Computed values

## ZnAl3 [P4/mmm], (110) surface, 10.0 Å film
rMS-RPBEl results
remark: doubtful: it includes the strain energy of another functional's geometry
surface energy: 0.94 J/m2

## NiPt2Co(110) slab [P4/mmm], 3.8 Å slab
rVV10+SOC results
remark: doubtful: it includes the strain energy of another functional's geometry
surface energy: 2.21 J/m2

## Zn2Pt3V(101) slab [P4/mmm], 10.7 Å slab
MACE-MPA-0 (machine-learned potential) results
remark: doubtful: the cell, or its vacuum, may be too small for this result
surface energy: 1.67 J/m2

## MgZrNi2 [Amm2], (010) surface, 8.4 Å film
r2SCAN results
surface energy: 1.74 J/m2

## TiAlN2 [R-3m], (11-20) surface, 8.7 Å film
MACE-MPA-0 (machine-learned potential) results
surface energy: 2.21 J/m2

## Al3Co2RhHf3(10-10) slab [P-62m], 5.9 Å slab
HSE12s results
remark: doubtful: it includes the strain energy of another functional's geometry
surface energy: 2.41 J/m2

## MoW2Nb3(110) slab [P4mm], 4.5 Å slab
r2SCAN results
surface energy: 2.83 J/m2

## AuHf4S8(001) slab [F-43m], 10.4 Å slab
PBEsol results
surface energy: 0.42 J/m2

## GaPdY2(110) slab [P4/mmm], 7.4 Å slab
r2SCAN+SOC results
surface energy: 1.16 J/m2

## RhHf5Sb2(101) slab [I4/mcm], 9.8 Å slab
r2SCAN results
surface energy: 1.59 J/m2

## Ni2Zr2GeSb(110) slab [I-42d], 6.3 Å slab
r2SCAN+rVV10 results
surface energy: 1.87 J/m2

## CrW2(101) slab [I4/mmm], 11.6 Å slab
SevenNet-0 (machine-learned potential) results
surface energy: 3.77 J/m2

## Pd6La2P(0001) slab [R-3m], 17.0 Å slab
optB88-vdW results
remark: doubtful: it includes the strain energy of another functional's geometry
surface energy: 1.22 J/m2

## Au4Pt5(110) slab [I4/mmm], 12.0 Å slab
r2SCAN results
surface energy: 1.45 J/m2

## PdBaSi3(100) slab [I4mm], 4.4 Å slab
r2SCAN results
surface energy: 0.81 J/m2

## Co2La6N(110) slab [C2/m], 7.5 Å slab
HSE06 results
remark: doubtful: it includes the strain energy of another functional's geometry
surface energy: 0.58 J/m2

## Ir2Ta(010) slab [Cmmm], 6.0 Å slab
SCAN+rVV10 results
remark: doubtful: it includes the strain energy of another functional's geometry
surface energy: 3.74 J/m2

## ZnPd2Mg(110) slab [P4/mmm], 4.2 Å slab
LDA results
remark: doubtful: it includes the strain energy of another functional's geometry
surface energy: 1.71 J/m2

## stannite InZn2CuS4(100) slab [I-42m], 8.1 Å slab
HSE06 results
remark: doubtful: it includes the strain energy of another functional's geometry
surface energy: 0.99 J/m2

## Zr2AuAg [I4/mmm], (100) surface, 6.3 Å film
HSE06 results
remark: doubtful: it includes the strain energy of another functional's geometry
surface energy: 1.46 J/m2

## Al2IrCr(110) slab [Fm-3m], 6.4 Å slab
PET-OMat-S (machine-learned potential) results
surface energy: 1.63 J/m2

## PdHf4(110) slab [I4/mmm], 4.5 Å slab
MACE-MPA-0 (machine-learned potential) results
surface energy: 1.55 J/m2

## YAsS(010) slab [Pnma], 3.8 Å slab
r2SCAN results
surface energy: 0.60 J/m2

## BiSr4Te2Br(100) slab [I4/mmm], 6.6 Å slab
PBEsol results
surface energy: 0.32 J/m2

## Pb4SnSTe4 [Cm], (010) surface, 6.9 Å film
HSE06 results
remark: doubtful: it includes the strain energy of another functional's geometry
surface energy: 0.36 J/m2

## TiTa2W2Mo4 [C2/m], (100) surface, 19.2 Å film
PBEsol results
surface energy: 3.43 J/m2

## zinc-blende AlAs(110) slab [F-43m], 8.0 Å slab
PET-OMAD-S (machine-learned potential) results
surface energy: 0.77 J/m2

## SnAg5Sc6(001) slab [Immm], 14.4 Å slab
PBEsol results
surface energy: 1.29 J/m2

## ScHf5C6 [C2/m], (010) surface, 4.9 Å film
PET-OMat-S (machine-learned potential) results
surface energy: 3.52 J/m2

## Sn2La4O(100) slab [I4/mmm], 4.8 Å slab
MACE-MPA-0 (machine-learned potential) results
surface energy: 0.66 J/m2

## Y2CoZn [Fm-3m], (110) surface, 12.0 Å film
LDA results
remark: doubtful: it includes the strain energy of another functional's geometry
surface energy: 1.25 J/m2

## Co2Sc3Si4(010) slab [C2/m], 3.9 Å slab
MACE-MPA-0 (machine-learned potential) results
surface energy: 1.76 J/m2